Computed values

When the gas-phase ligand exchange Ti(CH3)2Cp2 + SiH2Cl2 → Ti(CH3)Cp2Cl + SiH2ClCH3 is calculated with PW6B95-D3(BJ)//ωB97X-D3(BJ) (remark: not checked against measurements; part of the path wasn't followed, so the barrier may be higher), the activation enthalpy ΔH‡ at 298 K for the singlet pathway from isolated reactants is 39.6 kJ/mol.
When the etch step (*O)3SiF + HF(g) + NH3(g) → (*O)2SiF2 + *OH + NH3(g) (HF breaking the Si-O back bond, with NH3 as the proton's relay) on low-cristobalite SiO2(101) surface with 4.9 F per 100 Å² (cell area 1.63 nm²) is calculated with RPBE//r2SCAN+rVV10 (remark: not checked against measurements), the E(slab with both reactants co-adsorbed) − E(slab) − ΣE(isolated molecules) is -0.50 eV, the overall reaction energy (isolated reactants to isolated products) is -0.03 eV, the reaction energy ΔE_r (free reactants to adsorbed products, desorption excluded) is 0.13 eV and the desorption energy of the gas-phase product is -0.16 eV.
When interstitial Pd (Pd_{i}) in magnesium aluminium oxide spinel (Fd-3m, cubic) is calculated with r2SCAN with HSE06 band edges (remark: a lower state may be missing; less sure for a partly filled d or f shell; the host's gap may be too narrow), the (+2/+1) thermodynamic transition level above the valence band edge is 3.04 eV, the (+2/+1) thermodynamic transition level below the conduction band edge is 4.14 eV, the (+1/0) thermodynamic transition level above the valence band edge is 4.03 eV, the (+1/0) thermodynamic transition level below the conduction band edge is 3.16 eV, the (0/-2) thermodynamic transition level above the valence band edge is 6.42 eV and the (0/-2) thermodynamic transition level below the conduction band edge is 0.77 eV.
When 3-atom Re nanocluster on adsorbate-free beta-Si3N4(0001) (best structure from the search, no reaction with the substrate) is calculated with rev-vdW-DF2 (remark: the same calculation in r2SCAN+rVV10 missed its lab check; the surface is metastable, as it has a lower form), the −E_form per atom of the adsorbed cluster, relative to isolated adatoms (positive = stable) is 1.01 eV, the per-atom energy with the bulk metal as zero is 1.39 eV and the cohesive energy per atom of the adsorbed cluster, including its bonding to the surface, vs. free atoms (positive = bound) is 6.69 eV.
When a F atom occupying an O lattice site complexed with a F atom occupying an O lattice site (FO–FO) in ferroelectric orthorhombic hafnium(IV) oxide (charge -1, spin 1/2, on the O site with 3 Hf at a mean 2.10 Å and the O site with 4 Hf at a mean 2.18 Å, about C1 symmetry, nucleus: Hf with 6 O at 2.09 to 2.26 Å, 3.19 Å from the atom with the most spin) is calculated with DFT-HSE06 (remark: hardly checked against measurements for such a metal; this charge is never the stable one; the electron may be partly the host's own; the orbital term is left out, and may be large; the isotropic part lacks core polarization), the Hf-177 isotropic HFCC is -32.0 MHz and the ¹⁷⁷Hf anisotropic hyperfine parameter b (A∥ = a + 2b) is 6.62 MHz.
We ran r2SCAN+rVV10 on the band of the Ge-H stretch of GeH bonded to three Ge (one mode per cell) at the reacting site after the step AsH3(g) → AsH2* + H* (at the two atoms of one dimer (bare Ge and bare Ge)) on clean Si(001)-2×1, with its top two layers of Ge (2.4 nm² surface cell) (remark: the product may have lower forms) and found that its average length of the stretching bonds is 1.538 angstrom and its axial component of the bond's Cartesian interatomic force constant is 15.3 eV/Å².
When interstitial Ni (Ni_{i}) in gallium mononitride (uncharged defects, concentration 1×10^20 cm^-3) is calculated with PBEsol (partly with r2SCAN force constants) + T-matrix and Boltzmann transport (remark: the same calculation in r2SCAN missed its lab check; rough, as an atom is too loosely held to be harmonic), the average inverse relaxation time for phonon-defect scattering at 1 THz (force-constant change ΔK only) is 4.6 ns⁻¹, the average inverse relaxation time for phonon-defect scattering at 1.5 THz (force-constant change ΔK only) is 4.5 ns⁻¹, the average inverse relaxation time for phonon-defect scattering at 2 THz (force-constant change ΔK only) is 5.1 ns⁻¹, the average inverse relaxation time for phonon-defect scattering at 3 THz (force-constant change ΔK only) is 43 ns⁻¹, the average inverse relaxation time for phonon-defect scattering at 4 THz (force-constant change ΔK only) is 56 ns⁻¹ and the average inverse relaxation time for phonon-defect scattering at 6 THz (force-constant change ΔK only) is 69 ns⁻¹.
We ran HSE06 ΔSCF on r2SCAN geometries on an O atom (neighbours In at 2.08 Å (which has 5 O), In at 2.22 Å (5 O), In at 2.25 Å (5 O), In at 2.36 Å (6 O)) in amorphous 10:1:1 indium-gallium-zinc oxide (quenched sample no. 5, free of defects) (remark: not checked against measurements; a learned potential made the glass) and found that its O 1s XPS binding energy shift vs. the mean over O atoms in the defect-free film is 0.23 eV.
We ran optB88-vdW on rev-vdW-DF2 geometries on an ordered monolayer of the phosphonic acid C10H6F17O3P (R-PO(OH)2 → RPO3H* + ½ H2, R = 1H,1H,2H,2H-perfluorodecyl) on bare Al(111) substrate (molecular coverage 3.63 nm⁻², 1 per periodic cell) (remark: not checked against measurements; a thicker slab binds a little more weakly) and found that its energy change per molecule on reaction of the gas with the uncoated surface (negative if energy is released) is -3.69 eV.
We ran DFT-r2SCAN on an As atom occupying a Si lattice site complexed with a Si vacancy (AsSi–VSi) in 4H-carborundum (Si(k) and Si(k) sites, total magnetization 2 μ_B (q = -1) and 1 μ_B (q = -2)) (remark: the spin is unsure; from an extrapolated curve; such barriers missed their lab check, and real ones can be far lower) and found that its ΔE_b for electron capture, q = -1 (classical, from potential energy curves along the configuration coordinate) is 0.16 eV.
When the product complex of Sc(N(CH3)2)3 + SiH4 → Sc(N(CH3)2)2(SiH3) + HN(CH3)2 (gas-phase silylation) (2S+1 = 1) is calculated with r2SCAN-D4//ωB97X-D3(BJ) (remark: not checked against measurements), the ΔH_298 with respect to the isolated reactants is -39.2 kJ/mol.
We ran LAK on r2SCAN geometries on an H atom (neighbours Ga at 1.53 Å (which has 3 O); nearest O at 2.26 and 2.64 Å) at an O vacancy with one H 3.0 Å away (charge -1; as H on metal; the missing O was bonded to 2 Ga and 1 Zn; the metals nearest to the vacant site are Zn at 1.8 Å, In at 2.0 Å, In at 2.5 Å, Ga at 3.3 Å and Ga at 3.5 Å) in amorphous 2:3:1 indium-gallium-zinc oxide (remark: such values missed their lab check, which had only other elements; a learned potential made the glass; metals trap two of the electrons, and in HSE06 such forms are almost never as stable as charge +1; includes a lasting rearrangement of the glass) and found that its ²H NMR quadrupolar coupling parameter C_Q is 0.089 MHz and its η_Q is 0.05.
When W-substituted Zn2SnO4 (P4122) (6.25% Sn-site substitution, [W] = 7.7×10²⁰ cm⁻³) (periodic dopants in the neutral charge state, lattice vectors of the r2SCAN-relaxed undoped host, spin-orbit effects omitted) is calculated with TASK on r2SCAN geometries (remark: not checked against measurements; dopant states pin the Fermi level, so the carrier count is an estimate), the mean energy of the third-lowest majority-spin W d conduction-band level relative to the VBM is 4.03 eV, the bottom of the third-lowest majority-spin W d level in the conduction band (above the valence band edge) is 4.01 eV, the top of the third-lowest majority-spin W d level in the conduction band (above the valence band edge) is 4.05 eV, the occupation of the third-lowest majority-spin W d level in the CB is 0.0 % and the share on W of the third-lowest majority-spin W d level in the conduction band is 73 %.
When HF2⁻-induced Si–Si cleavage of SiH(SiH3)2-SiH3 in water (cluster model for Si) (1 M etchant, 6 more waters treated explicitly, associative channel, distinct from the lowest-lying path found) is calculated with r2SCAN-D4/SMD//B3LYP-D4 (remark: this method missed its lab check), the maximum Gibbs energy rise from the reactants or any minimum to a later transition state at 25 °C is 133.9 kJ/mol.
We ran rev-vdW-DF2 on N-covered Ti5Si3(0001) surface with Si/Ti termination (atomic N adlayer) (supercell area of 1.44 nm²) (remark: the surface itself rearranges) and found that its work function at a coverage of 8.3 per nm² is 5.35 eV, its mean Bader charge per adsorbate at 8.3 per nm² is -1.73 e, its work function at a coverage of 18.8 per nm² is 6.10 eV and its mean Bader charge per adsorbate at 18.8 per nm² is -1.81 e.
When an ordered monolayer of the thiol C4H10S (R-SH → RS* + H*, R = butyl, H* on a surface anion) on clean RuO2(110) (molecular coverage 3.4 nm⁻², 2 per periodic cell) is calculated with rev-vdW-DF2 (remark: this kind of calculation missed its lab check; r2SCAN+rVV10's magnetism here may be an artefact; without spin, though the layer may be magnetic), the film thickness from the topmost atom of the uncoated substrate to the topmost atom of the monolayer, ignoring hydrogen is 4.4 angstrom.
We ran DFT-HSE06 on tetragonal (P42/nmc) Hf0.5Zr0.5O2 with Sr on 6.25% of the cation sites and Ta on 12.5% of the cation sites (stress-free, one quasi-random Hf13Zr13Ta4Sr2O64 cell) (remark: not checked against measurements; the tetragonal cell is distorted, and is tetragonal only on average) and found that its average high-frequency dielectric constant ε_∞ is 4.61.
When a Ga atom (with a share of the trapped electrons; neighbours O at 1.86, 1.87 and 1.89 Å; nearest metal Ga at 2.58 Å; 2.88 Å from the defect) at interstitial H (charge -1; as a hydroxyl; nearest metals Zn at 2.6 Å, Ga at 2.6 Å, Zn at 2.7 Å, Zn at 2.8 Å and Ga at 2.9 Å) in a-GaZnO (Ga:Zn = 1:1) is calculated with HSE06 ΔSCF on r2SCAN geometries (remark: not checked against measurements; a learned potential made the glass; metals trap two of the electrons; without the cell's charged background, about 0.2 eV higher per unit of positive charge), the Ga 2p XPS binding energy shift vs. the mean over Ga atoms in the defect-free film is -0.50 eV.
When one impact of a neutral 25 eV Ar atom on initially bare TiN(100), after adding 8.4 Cl per nm² (at normal incidence, aiming point 0.1 Å from the highest-lying atom (Cl), impact line 0.10 Å from Cl 2.2 Å higher than the top and 0.10 Å from Ti at the top, slab temperature 0 K, depths taken below the host's highest atom, negative above it) is calculated with r2SCAN molecular dynamics (remark: one trajectory, not a mean), the potential energy change at 1.2 fs is -0.02 eV, the potential energy change at 7.1 fs is 0.07 eV, the potential energy change at 13.1 fs is 1.15 eV, the potential energy change at 19.4 fs is 7.14 eV, the potential energy change at 26.1 fs is 13.63 eV and the potential energy change at 35.5 fs is 13.48 eV.
When the reaction Zn(acnac)* + F* → Zn vacancy + ZnF(acnac)(g) (acnac = 4-iminopent-2-en-2-olate) at a top Zn atom (originally bonded to 5 F) on (110) ZnF2 (1.65 nm² supercell) is calculated with rev-vdW-DF2//r2SCAN+rVV10 (remark: not checked against measurements), the energy cost of releasing the etch product from the surface into the gas phase is 3.10 eV.
When a Mg atom occupying a Hf lattice site complexed with an Y atom occupying a Hf lattice site (MgHf–YHf) in hafnium zirconate (Pc, monoclinic) (polar orthorhombic phase, Hf and Zr in alternate (001) planes, charge 0, spin 1/2, about C1 symmetry, nucleus: O with 2 Zr at 2.03 to 2.06 Å and 1 Y at 2.25 Å, 2.66 Å from the atom with the most spin) is calculated with r2SCAN on HSE06 geometries (remark: a lower, rearranged state exists), the ¹⁷O nuclear quadrupole coupling e²Qq/h is 1.04 MHz and the site spin magnetisation (Voronoi-cell integration) is 0.034 electrons.
When the reaction ZrBr* + F* + SiBr4(g) → ZrBr2* + SiFBr3(g) at the added Zr atom (originally bonded to 6 F) on β-ZrF4(100) with one added ZrF4 unit (1.54 nm² supercell) is calculated with HSE06-D3(BJ)//r2SCAN+rVV10 (remark: not checked against measurements), the ligand-uptake reaction energy is -0.16 eV.
When Ge-O bond breaking by H3PO4(aq) in SiGe modeled as a Ge(SiH3)3-OH cluster (1 M etchant, 3 more waters treated explicitly, associative channel, distinct from the lowest-lying path found) is calculated with ωB97M-V/C-PCM//B3LYP-D4 (remark: this method missed its lab check; rough, as a constrained structure stands in for a saddle), the maximum Gibbs energy rise from the reactants or any minimum to a later transition state at 25 °C is 56.9 kJ/mol.
When H2O* → OH* + H* on Ru(0001) precovered with 2.0 CH2CHCHCH2/nm² (supercell area of 1.02 nm²) is calculated with r2SCAN+rVV10//rev-vdW-DF2 (remark: the same calculation in rev-vdW-DF2 missed its lab check on clean surfaces' barriers; any barrier to entering the layer is left out), the transition-state energy relative to the gas-phase reactant is 0.09 eV.